Relaxed structures from a DFT study of interstitial H near the interface of Al2SiO5 on GaN(0001)

They can include metastable forms and reference structures, such as a clean host or a free molecule. Learned potentials proposed many of the starting structures, and made any amorphous part.

A periodic cell (Al30Ga75H5N75O76Si15, charge -1), relaxed in r2SCAN:
276
Lattice="11.4785 0 0 -0.4415 11.47 0 0.5053 -0.5656 23.5528" pbc="T T T"
N 0.46 1.676 0.049
N 3.578 0.88 0.059
N 2.696 3.95 0.068
N 8.077 5.564 0.081
N 10.344 7.86 0.065
N 7.265 8.604 0.054
N 9.358 10.879 0.084
Ga 8.446 0.728 0.503
Ga 5.363 1.486 0.489
Ga 10.687 3.013 0.645
Ga 7.564 3.745 0.551
Ga 4.499 4.538 0.573
Ga 1.416 5.291 0.598
Ga 9.894 6.032 0.599
Ga 6.683 6.835 0.629
Ga 3.58 7.603 0.571
Ga 5.875 9.839 0.552
Ga 2.78 10.447 0.624
Ga 2.251 2.173 0.679
Ga 0.725 8.373 0.67
Ga 8.976 9.066 0.72
Ga -0.353 11.395 0.705
H 2.314 8.774 1.24
N 8.469 0.69 2.488
N 5.401 1.449 2.479
N 7.598 3.741 2.519
N 5.845 9.882 2.528
N 2.291 2.204 2.612
N 10.693 2.983 2.595
N 4.516 4.492 2.551
N 1.431 5.307 2.564
N 9.825 6.035 2.567
N 6.734 6.805 2.59
N 3.663 7.528 2.602
N 0.511 8.323 2.647
N 8.94 9.1 2.644
N 2.762 10.649 2.607
N -0.347 11.382 2.632
Ga 6.71 0.185 3.167
Ga 3.646 0.941 3.201
Ga 0.532 1.7 3.243
Ga 8.913 2.469 3.169
Ga 5.834 3.225 3.157
Ga 2.749 4.008 3.181
Ga 11.151 4.776 3.203
Ga 8.054 5.524 3.177
Ga 4.968 6.27 3.193
Ga 1.887 7.081 3.225
Ga 10.255 7.811 3.247
Ga 7.151 8.595 3.199
Ga 4.072 9.337 3.18
Ga 1.002 10.106 3.236
Ga 9.352 10.895 3.22
N 6.721 0.183 5.136
N 8.926 2.465 5.133
N 5.837 3.229 5.125
N 8.053 5.522 5.144
N 3.633 0.943 5.17
N 0.539 1.697 5.197
N 2.744 3.993 5.152
N 11.148 4.762 5.158
N 4.96 6.28 5.157
N 1.87 7.063 5.188
N 10.255 7.826 5.203
N 7.155 8.594 5.162
N 4.074 9.354 5.157
N 0.985 10.125 5.197
N 9.365 10.891 5.174
Ga 11.573 -0.088 5.828
Ga 8.484 0.691 5.788
Ga 5.394 1.456 5.778
Ga 2.311 2.215 5.808
Ga 10.69 2.98 5.779
Ga 7.599 3.737 5.762
Ga 4.512 4.505 5.773
Ga 1.435 5.275 5.79
Ga 9.819 6.033 5.78
Ga 6.716 6.799 5.771
Ga 3.648 7.565 5.788
Ga 0.553 8.342 5.82
Ga 8.921 9.101 5.797
Ga 5.829 9.867 5.788
Ga 2.755 10.623 5.812
N 8.498 0.689 7.745
N 5.383 1.463 7.731
N 10.697 2.978 7.737
N 7.601 3.734 7.722
N 4.503 4.509 7.731
N 1.436 5.275 7.745
N 9.832 6.036 7.728
N 6.708 6.799 7.726
N 3.647 7.563 7.743
N 5.828 9.87 7.748
N 11.564 -0.094 7.801
N 2.303 2.206 7.785
N 0.568 8.358 7.784
N 8.929 9.097 7.757
N 2.747 10.617 7.787
Ga 6.717 0.197 8.342
Ga 8.053 5.534 8.309
Ga 3.64 0.923 8.406
Ga 0.522 1.698 8.392
Ga 8.936 2.475 8.37
Ga 5.822 3.248 8.36
Ga 2.752 4.006 8.391
Ga 11.154 4.759 8.357
Ga 4.945 6.282 8.396
Ga 1.891 7.059 8.384
Ga 10.274 7.826 8.36
Ga 7.154 8.582 8.363
Ga 4.069 9.328 8.42
Ga 9.348 10.869 8.427
Ga 0.99 10.139 8.468
N 8.073 5.55 10.238
N 6.711 0.229 10.268
N 8.948 2.491 10.335
N 5.814 3.267 10.31
N 11.168 4.755 10.312
N 1.898 7.055 10.322
N 10.306 7.815 10.303
N 7.142 8.57 10.305
N 3.637 0.915 10.383
N 0.501 1.693 10.361
N 2.741 4.006 10.364
N 4.938 6.26 10.36
N 4.069 9.299 10.377
N 9.307 10.857 10.413
N 0.978 10.172 10.492
Ga 7.598 3.796 10.848
Ga 5.402 1.467 10.932
Ga 2.286 2.206 10.883
Ga 9.832 6.042 10.851
Ga 6.716 6.78 10.89
Ga 0.583 8.322 10.941
Ga 5.842 9.885 10.893
Ga 8.438 0.715 10.963
Ga 10.697 3.007 10.977
Ga 4.501 4.51 11.043
Ga 1.434 5.302 10.958
Ga 8.908 9.017 11.01
Ga 11.485 -0.064 11.052
Ga 3.64 7.525 11.111
Ga 2.816 10.59 11.114
H 9.007 8.639 12.487
O 6.007 10.353 12.602
O 2.23 2.101 12.747
O 7.571 3.839 12.697
O 9.793 5.682 12.701
O 6.837 6.414 12.679
O 8.345 1.095 12.832
O 5.451 1.821 12.793
O 0.963 8.178 12.753
O 11.083 0.38 12.908
O 11.097 3.162 12.887
O 4.162 4.169 12.914
O 1.188 5.455 12.861
O 3.571 7.082 12.892
O 3.307 10.424 12.881
Al 7.105 2.27 13.403
Al 0.614 1.784 13.515
Al 11.14 4.838 13.486
Al 8.19 5.437 13.502
Al 3.864 2.245 13.601
Al 2.153 6.663 13.789
Al 9.501 0.198 13.892
O 8.137 10.106 14.003
Si 6.45 10.09 14.091
Si 0.552 8.825 14.179
Al 6.353 7.051 14.286
Si 4.276 4.77 14.448
O 1.33 10.213 14.43
Si 2.872 10.795 14.373
O 10.492 8.896 14.457
O 3.46 0.893 14.631
O 8.129 7.046 14.616
O 5.943 8.66 14.622
O 5.559 5.605 14.847
Al 8.835 8.646 14.842
O 8.752 4.487 14.875
O 6.469 -0.266 15.148
O 7.093 2.421 15.07
O 4.08 3.257 15.132
O 2.949 5.522 15.098
O 1.155 7.547 15.079
O 0.79 1.73 15.188
O 11.196 5.252 15.259
O 9.719 0.775 15.47
O 3.55 10.28 15.836
Si 9.764 4.761 16.026
Al 0.099 6.757 16.434
O 8.633 9.269 16.404
Al 5.614 -0.355 16.645
Al 1.06 0.828 16.573
Si 6.662 2.45 16.568
O 5.292 1.535 16.826
Al 3.615 2.418 16.754
O 10.114 3.37 16.838
O 0.764 10.582 16.865
Al 9.483 1.385 17.024
O 1.78 3.523 16.962
Al 2.788 5.065 16.974
O 9.7 6.117 16.953
O 6.605 3.905 17.209
O 2.687 0.987 17.296
O 1.464 6.194 17.419
O 11.152 8.161 17.379
Al 2.656 10.645 17.389
O 7.753 1.603 17.506
Al 0.241 3.247 17.697
O 4.011 3.898 17.747
O 3.891 6.614 17.678
O 6.72 6.797 17.699
O 6.536 10.152 17.742
Si 8.149 9.721 17.821
O 11.317 1.398 17.879
Si 0.384 9.43 17.962
O 9.362 -0.257 18.225
Al 8.431 6.742 18.228
O 2.019 9.065 18.19
O 4.213 10.821 18.204
Si 5.332 6.906 18.501
Al 2.419 7.336 18.455
Al 5.568 4.093 18.592
O 8.447 8.458 18.802
O 11.312 4.109 19.145
O 4.973 8.318 19.229
Al 5.447 10.069 19.201
O 11.214 10.197 19.186
Al 10.742 0.163 19.257
O 8.82 5.308 19.263
Al 7.543 1.74 19.378
O 9.168 2.542 19.368
O 5.404 5.599 19.525
O 6.197 2.822 19.625
Si 9.753 4.08 19.645
O 7.116 0.092 19.959
O 2.06 6.959 20.049
O 10.663 0.903 20.908
O 5.361 10.03 21.047
O 1.728 -0.355 21.209
O 2.349 4.696 21.22
O 7.678 2.007 21.324
O 1.405 2.561 21.293
O 10.107 3.785 21.268
O 9.401 7.313 21.31
O 6.381 7.5 21.32
O 2.933 9.073 21.347
O 8.048 9.854 21.337
O 4.611 2.582 21.404
O 0.23 5.988 21.422
O 4.074 6.695 21.447
O 0.246 8.634 21.393
Si 6.234 2.935 21.517
Al 0.457 4.226 21.548
O 6.674 4.482 21.5
Al 5.677 5.897 21.527
Si 2.459 6.316 21.467
Al 4.612 8.457 21.535
Si 6.763 10.802 21.468
Al 9.435 2.133 21.574
Al 0.829 0.986 21.749
Al 7.946 8.139 21.71
Al 3.05 3.187 21.773
Si 1.506 9.616 21.773
Si 10.898 7.31 21.855
H 4.027 0.289 22.592
H 8.544 5.015 22.613
H 9.871 10.231 22.618
N 7.184 -0.323 23.238
N 2.307 6.443 23.273
N 6.308 2.693 23.417
N 4.705 8.758 23.441
N 9.459 1.936 23.451
N 11.683 4.165 23.497
N 5.451 5.749 23.542
N 1.437 9.648 23.519

A periodic cell (Al30Ga75H5N75O76Si15, charge -1), relaxed in r2SCAN:
276
Lattice="11.4785 0 0 -0.4415 11.47 0 0.5053 -0.5656 23.5528" pbc="T T T"
N 5.003 6.283 0.005
N 3.611 0.992 0.115
N 0.482 1.687 0.054
N 2.707 3.983 0.138
N 8.096 5.579 0.095
N 10.295 7.879 0.1
N 7.241 8.622 0.057
N 0.991 10.16 0.105
N 9.378 10.898 0.08
Ga 8.456 0.747 0.464
Ga 5.403 1.525 0.522
Ga 10.7 3.034 0.637
Ga 7.59 3.761 0.551
Ga 4.52 4.527 0.598
Ga 9.889 6.049 0.633
Ga 6.71 6.841 0.642
Ga 3.637 7.519 0.568
Ga 5.838 9.835 0.565
Ga 2.816 10.593 0.566
Ga 2.242 2.227 0.72
Ga 1.444 5.345 0.651
Ga 0.615 8.354 0.687
Ga 8.944 9.107 0.731
Ga -0.328 11.402 0.717
N 8.474 0.706 2.467
N 5.415 1.465 2.503
N 7.609 3.759 2.525
N 5.852 9.893 2.534
N 2.295 2.208 2.648
N 10.697 2.997 2.594
N 4.524 4.508 2.577
N 1.436 5.304 2.62
N 9.835 6.06 2.595
N 6.738 6.824 2.603
N 3.637 7.571 2.571
N 0.568 8.352 2.634
N 2.774 10.632 2.566
N -0.343 11.402 2.647
N 8.95 9.12 2.653
Ga 6.727 0.198 3.168
Ga 3.654 0.935 3.197
Ga 8.919 2.481 3.166
Ga 5.848 3.244 3.175
Ga 2.759 4.011 3.208
Ga 11.153 4.782 3.22
Ga 8.059 5.541 3.191
Ga 4.961 6.299 3.186
Ga 1.893 7.076 3.243
Ga 10.283 7.838 3.243
Ga 7.162 8.61 3.21
Ga 4.084 9.355 3.183
Ga 1.015 10.138 3.234
Ga 9.356 10.919 3.22
Ga 0.531 1.718 3.258
N 6.731 0.19 5.137
N 8.932 2.472 5.132
N 5.846 3.239 5.138
N 4.959 6.297 5.15
N 3.642 0.942 5.165
N 0.543 1.708 5.209
N 2.755 3.998 5.174
N 11.149 4.767 5.174
N 8.056 5.533 5.154
N 1.878 7.072 5.198
N 10.272 7.841 5.196
N 7.163 8.604 5.168
N 4.081 9.362 5.155
N 0.997 10.137 5.194
N 9.37 10.903 5.174
Ga 11.579 -0.079 5.828
Ga 8.49 0.7 5.794
Ga 5.402 1.462 5.779
Ga 2.32 2.217 5.812
Ga 10.692 2.987 5.791
Ga 7.609 3.744 5.769
Ga 4.521 4.518 5.779
Ga 1.44 5.28 5.796
Ga 9.825 6.046 5.78
Ga 6.718 6.809 5.773
Ga 3.654 7.577 5.797
Ga 0.565 8.355 5.824
Ga 8.93 9.112 5.795
Ga 5.837 9.876 5.792
Ga 2.764 10.63 5.818
N 8.502 0.692 7.748
N 5.389 1.464 7.732
N 10.7 2.98 7.746
N 7.608 3.736 7.727
N 4.511 4.515 7.735
N 1.441 5.277 7.749
N 9.835 6.041 7.726
N 6.712 6.802 7.727
N 3.654 7.568 7.747
N 5.833 9.874 7.75
N 11.57 -0.091 7.797
N 2.311 2.206 7.787
N 0.573 8.364 7.783
N 8.933 9.101 7.753
N 2.755 10.62 7.788
Ga 6.723 0.199 8.347
Ga 8.056 5.537 8.311
Ga 3.648 0.925 8.411
Ga 0.529 1.699 8.393
Ga 8.941 2.476 8.377
Ga 5.829 3.249 8.362
Ga 2.758 4.007 8.391
Ga 11.157 4.763 8.357
Ga 4.952 6.285 8.402
Ga 1.896 7.062 8.381
Ga 10.277 7.829 8.356
Ga 7.16 8.584 8.364
Ga 4.076 9.332 8.425
Ga 9.354 10.872 8.425
Ga 0.996 10.145 8.464
N 8.075 5.545 10.24
N 6.718 0.223 10.273
N 8.952 2.486 10.341
N 5.819 3.26 10.31
N 11.17 4.752 10.311
N 1.901 7.054 10.313
N 10.304 7.81 10.293
N 7.147 8.567 10.306
N 3.644 0.914 10.384
N 0.508 1.689 10.361
N 2.745 4.003 10.362
N 4.943 6.259 10.363
N 4.074 9.299 10.379
N 9.313 10.855 10.406
N 0.984 10.175 10.477
Ga 5.41 1.462 10.937
Ga 2.292 2.203 10.887
Ga 7.6 3.789 10.853
Ga 1.438 5.303 10.947
Ga 9.833 6.039 10.851
Ga 6.72 6.778 10.895
Ga 0.58 8.325 10.917
Ga 5.847 9.881 10.899
Ga 11.49 -0.07 11.047
Ga 8.446 0.709 10.969
Ga 10.704 3 10.974
Ga 4.506 4.504 11.04
Ga 8.914 9.015 11.008
Ga 3.639 7.524 11.107
Ga 2.817 10.588 11.112
H 9.031 8.655 12.485
O 6.01 10.336 12.611
O 7.565 3.819 12.701
O 9.791 5.659 12.697
O 6.849 6.408 12.683
O 0.935 8.196 12.714
O 8.358 1.074 12.84
O 5.466 1.794 12.8
O 2.24 2.075 12.751
O 1.19 5.445 12.847
O 11.087 0.356 12.904
O 11.107 3.139 12.881
O 4.181 4.138 12.902
O 3.568 7.077 12.883
O 3.309 10.434 12.878
Al 7.119 2.248 13.418
Al 0.619 1.756 13.514
Al 11.146 4.817 13.467
Al 8.189 5.421 13.503
Al 3.876 2.209 13.601
Al 2.178 6.613 13.793
Al 9.507 0.163 13.897
O 8.135 10.075 14.014
Si 6.449 10.062 14.1
Si 0.548 8.806 14.153
Al 6.365 7.032 14.298
Si 4.307 4.728 14.436
O 1.334 10.186 14.429
Si 2.872 10.774 14.377
O 10.494 8.881 14.469
O 8.138 7.038 14.625
O 5.931 8.634 14.626
O 3.464 0.873 14.652
O 5.584 5.57 14.833
O 8.72 4.461 14.876
Al 8.843 8.634 14.874
O 1.151 7.511 15.027
O 7.122 2.362 15.091
O 4.117 3.219 15.127
O 2.966 5.464 15.061
O 6.471 -0.303 15.166
O 0.781 1.676 15.185
O 11.178 5.203 15.236
O 9.722 0.713 15.486
O 3.549 10.243 15.832
Si 9.747 4.714 16.017
Al 0.094 6.707 16.377
O 8.642 9.273 16.433
Al 1.057 0.792 16.582
Si 6.678 2.408 16.586
Al 3.629 2.355 16.738
Al 5.171 11.068 16.66
O 5.311 1.484 16.843
O 10.099 3.315 16.814
O 1.774 3.466 16.93
Al 2.795 4.992 16.938
O 9.694 6.073 16.936
O 0.766 10.542 16.866
Al 9.495 1.341 17.032
O 6.595 3.865 17.214
O 2.688 0.94 17.296
O 1.49 6.155 17.287
O 11.153 8.105 17.325
Al 2.643 10.597 17.38
O 7.777 1.59 17.547
O 3.95 6.563 17.548
Al 11.712 3.221 17.674
O 4.001 3.832 17.741
O 6.739 6.789 17.666
O 6.532 10.124 17.77
O 11.314 1.364 17.89
Si 0.374 9.365 17.937
Si 8.15 9.709 17.855
Al 8.44 6.735 18.209
O 2.014 9.004 18.177
O 4.193 10.761 18.206
O 9.346 -0.266 18.286
Al 2.466 7.269 18.317
Si 5.337 6.857 18.447
Al 5.549 4.042 18.593
O 8.448 8.437 18.821
O 11.295 4.148 19.069
O 11.164 10.1 19.149
O 4.94 8.251 19.201
Al 5.416 10.003 19.208
Al 10.771 0.107 19.295
O 8.826 5.347 19.279
Al 7.539 1.706 19.414
O 9.143 2.593 19.465
O 5.421 5.566 19.492
O 6.191 2.79 19.644
Si 9.775 4.13 19.648
O 2.213 6.585 19.799
O 6.995 0.066 19.991
O 10.668 0.947 20.893
O 5.286 9.924 21.063
O 1.552 -0.398 21.173
O 7.675 1.966 21.344
O 1.429 2.62 21.324
O 10.179 3.876 21.271
O 9.42 7.326 21.333
O 6.374 7.468 21.339
O 7.984 9.841 21.325
O 4.615 2.725 21.438
Si 2.415 6.522 21.42
Al 9.45 2.196 21.516
Si 6.259 2.945 21.521
O 6.77 4.473 21.485
O 2.296 4.813 21.47
Al 5.71 5.839 21.499
O 0.381 6.18 21.471
O 4.108 6.565 21.512
O 2.638 8.33 21.458
O 0.198 8.794 21.544
Si 6.681 10.759 21.479
Al 0.506 4.342 21.631
Al 4.583 8.326 21.581
Al 0.841 1.027 21.737
Al 7.939 8.129 21.704
Al 3.045 3.291 21.835
Si 10.909 7.433 21.891
Si 1.661 9.661 21.855
H 3.036 10.365 21.938
H 4.038 0.377 22.649
H 8.568 5.035 22.627
H 9.947 10.232 22.617
N 7.148 -0.344 23.245
N 9.476 1.965 23.42
N 6.339 2.71 23.427
N 11.698 4.217 23.546
N 2.346 6.535 23.479
N 4.62 8.73 23.499

A periodic cell (Al30Ga75H5N75O76Si15, charge -1), relaxed in r2SCAN:
276
Lattice="11.4785 0 0 -0.4415 11.47 0 0.5053 -0.5656 23.5528" pbc="T T T"
N 0.488 1.707 0.047
N 2.736 3.997 0
N 11.175 4.754 0.032
N 5.002 6.318 0.002
N 10.305 7.852 0.044
N 0.995 10.131 0.018
N 3.582 0.91 0.105
N 8.087 5.573 0.1
N 7.233 8.647 0.08
N 9.39 10.892 0.081
N 1.878 7.064 0.265
Ga 8.443 0.72 0.513
Ga 5.372 1.502 0.55
Ga 7.586 3.751 0.578
Ga 4.531 4.554 0.589
Ga 6.709 6.857 0.647
Ga 3.643 7.528 0.64
Ga 5.826 9.853 0.592
Ga 2.794 10.548 0.629
Ga 2.27 2.239 0.68
Ga 10.682 3.007 0.672
Ga 1.458 5.304 0.682
Ga 9.884 6.048 0.653
Ga 0.61 8.319 0.694
Ga 8.963 9.089 0.715
Ga -0.307 11.401 0.69
N 8.469 0.695 2.498
N 5.4 1.456 2.527
N 7.609 3.755 2.546
N 2.302 2.212 2.616
N 10.685 2.983 2.615
N 4.516 4.514 2.573
N 9.835 6.056 2.608
N 6.743 6.822 2.61
N 3.672 7.582 2.645
N 8.95 9.114 2.644
N 5.844 9.899 2.56
N 2.752 10.621 2.593
N -0.338 11.403 2.623
N 1.431 5.249 2.657
N 0.534 8.372 2.66
Ga 6.719 0.197 3.196
Ga 3.64 0.933 3.208
Ga 8.911 2.472 3.192
Ga 5.838 3.244 3.179
Ga 2.765 4 3.237
Ga 11.147 4.769 3.243
Ga 8.059 5.54 3.206
Ga 4.971 6.296 3.216
Ga 1.885 7.069 3.188
Ga 7.162 8.611 3.214
Ga 4.086 9.358 3.227
Ga 9.362 10.91 3.221
Ga 0.538 1.715 3.251
Ga 10.272 7.838 3.266
Ga 0.994 10.132 3.265
N 5.84 3.241 5.145
N 6.724 0.193 5.16
N 3.631 0.944 5.174
N 0.542 1.707 5.206
N 8.926 2.471 5.152
N 2.756 3.992 5.195
N 11.138 4.766 5.193
N 8.051 5.534 5.168
N 4.961 6.292 5.175
N 1.869 7.072 5.181
N 10.26 7.84 5.216
N 7.159 8.608 5.176
N 4.075 9.373 5.189
N 0.987 10.143 5.217
N 9.369 10.903 5.178
Ga 11.572 -0.075 5.844
Ga 8.487 0.698 5.807
Ga 5.393 1.466 5.789
Ga 2.313 2.217 5.83
Ga 10.689 2.985 5.801
Ga 7.601 3.747 5.782
Ga 4.52 4.517 5.799
Ga 1.436 5.287 5.794
Ga 9.818 6.047 5.799
Ga 6.717 6.814 5.788
Ga 3.639 7.575 5.794
Ga 0.562 8.349 5.827
Ga 8.925 9.115 5.81
Ga 5.833 9.878 5.812
Ga 2.754 10.635 5.84
N 5.38 1.471 7.742
N 7.601 3.742 7.739
N 9.827 6.048 7.744
N 6.707 6.81 7.74
N 11.559 -0.084 7.813
N 8.496 0.697 7.76
N 2.302 2.21 7.801
N 10.694 2.984 7.756
N 4.505 4.519 7.751
N 1.434 5.284 7.752
N 3.645 7.573 7.751
N 0.566 8.369 7.791
N 8.927 9.109 7.767
N 5.827 9.88 7.767
N 2.745 10.629 7.807
Ga 8.048 5.544 8.326
Ga 6.715 0.208 8.358
Ga 3.64 0.933 8.425
Ga 0.52 1.705 8.408
Ga 8.934 2.482 8.388
Ga 5.823 3.255 8.376
Ga 2.749 4.015 8.397
Ga 11.152 4.769 8.363
Ga 4.944 6.295 8.408
Ga 1.889 7.068 8.388
Ga 10.273 7.837 8.37
Ga 7.155 8.591 8.378
Ga 4.066 9.336 8.432
Ga 9.344 10.878 8.443
Ga 0.986 10.149 8.477
N 6.707 0.237 10.283
N 5.812 3.271 10.322
N 11.161 4.763 10.318
N 8.065 5.557 10.254
N 1.893 7.065 10.323
N 10.3 7.824 10.31
N 7.139 8.577 10.317
N 3.635 0.927 10.396
N 0.498 1.7 10.374
N 8.943 2.498 10.351
N 2.736 4.014 10.368
N 4.935 6.271 10.369
N 4.062 9.311 10.388
N 9.298 10.866 10.425
N 0.973 10.184 10.495
Ga 2.283 2.216 10.893
Ga 7.593 3.802 10.867
Ga 9.825 6.05 10.859
Ga 6.71 6.79 10.909
Ga 0.577 8.333 10.936
Ga 5.837 9.891 10.9
Ga 8.43 0.725 10.984
Ga 5.4 1.474 10.952
Ga 10.694 3.014 10.983
Ga 4.498 4.517 11.04
Ga 1.429 5.312 10.953
Ga 8.902 9.025 11.023
Ga 11.477 -0.058 11.059
Ga 3.634 7.535 11.114
Ga 2.809 10.603 11.123
H 9.005 8.646 12.498
O 5.991 10.34 12.612
O 7.558 3.845 12.713
O 9.781 5.68 12.706
O 6.832 6.433 12.699
O 0.96 8.207 12.741
O 5.447 1.819 12.812
O 2.226 2.098 12.757
O 1.175 5.472 12.849
O 11.066 0.382 12.909
O 8.328 1.107 12.855
O 11.095 3.162 12.891
O 4.168 4.168 12.901
O 3.561 7.1 12.892
O 3.301 10.477 12.891
Al 7.093 2.283 13.44
Al 0.604 1.778 13.517
Al 11.137 4.841 13.476
Al 8.179 5.449 13.51
Al 3.858 2.244 13.606
Al 2.143 6.671 13.779
Al 9.487 0.2 13.901
O 8.122 10.111 14.01
Si 6.436 10.095 14.102
Si 0.542 8.846 14.166
Al 6.36 7.063 14.322
Si 4.282 4.774 14.429
O 10.483 8.928 14.447
O 1.324 10.228 14.435
Si 2.864 10.816 14.389
O 8.139 7.067 14.624
O 3.447 0.915 14.672
O 5.937 8.67 14.654
O 5.558 5.608 14.845
O 8.703 4.507 14.898
Al 8.833 8.667 14.855
O 2.936 5.508 15.05
O 6.452 -0.247 15.143
O 7.046 2.477 15.106
O 4.076 3.265 15.123
O 1.128 7.556 15.053
O 0.761 1.685 15.185
O 11.171 5.236 15.243
O 9.679 0.773 15.481
O 3.542 10.281 15.841
Si 9.746 4.751 16.026
Al 0.076 6.754 16.405
O 8.667 9.297 16.42
Al 1.044 0.816 16.586
Si 6.621 2.48 16.609
Al 5.622 -0.358 16.657
Al 3.616 2.381 16.726
O 5.273 1.524 16.835
O 10.07 3.349 16.827
O 1.708 3.506 16.919
Al 2.75 5 16.891
O 0.764 10.566 16.881
Al 9.447 1.381 17.034
O 9.722 6.105 16.962
O 2.667 0.981 17.313
O 6.527 3.894 17.322
O 1.5 6.204 17.284
O 11.157 8.142 17.394
Al 2.654 10.645 17.396
O 7.72 1.605 17.519
O 3.985 6.624 17.548
O 6.795 6.857 17.563
Al 11.672 3.233 17.69
O 3.952 3.881 17.709
O 6.531 10.167 17.728
Si 8.139 9.73 17.829
O 11.293 1.386 17.882
Si 0.389 9.41 17.976
Al 8.452 6.756 18.223
O 2.03 9.039 18.193
O 4.204 10.819 18.21
O 9.346 -0.248 18.257
Al 2.504 7.322 18.271
Si 5.416 6.942 18.381
Al 5.435 4.08 18.699
O 8.439 8.474 18.815
O 11.249 4.072 19.134
O 5.02 8.321 19.146
Al 5.437 10.07 19.215
O 11.235 10.194 19.203
Al 10.75 0.155 19.26
O 8.802 5.333 19.291
Al 7.467 1.725 19.376
O 9.085 2.549 19.42
O 5.542 5.696 19.463
O 6.095 2.767 19.686
Si 9.712 4.083 19.67
O 2.166 6.585 19.762
O 7.015 0.068 19.937
O 3.621 4.342 20.535
O 10.72 0.948 20.892
Si 2.888 5.754 20.872
O 5.333 9.997 21.091
O 1.71 -0.358 21.315
O 1.453 2.746 21.338
O 10.037 3.74 21.304
O 11.41 5.91 21.288
O 9.348 7.457 21.317
O 2.923 9.056 21.255
O 7.644 1.883 21.36
O 6.335 7.527 21.38
O 0.289 8.579 21.393
O 8.016 9.936 21.356
O 6.562 4.373 21.519
Al 5.707 5.876 21.505
O 4.068 6.665 21.497
Si 6.7 10.842 21.486
O 4.69 2.11 21.586
Al 9.406 2.084 21.561
Si 6.2 2.798 21.578
Al 4.554 8.442 21.61
Al 0.881 1.082 21.74
Al 3.242 3.09 21.692
Al 0.287 4.263 21.7
Al 7.888 8.22 21.733
Si 10.85 7.298 21.815
Si 1.526 9.572 21.786
H 1.94 5.219 21.869
H 4.09 0.382 22.636
H 8.578 5.02 22.632
H 9.892 10.249 22.614
N 7.146 -0.332 23.281
N 9.462 1.925 23.454
N 6.341 2.689 23.486
N 4.609 8.738 23.536
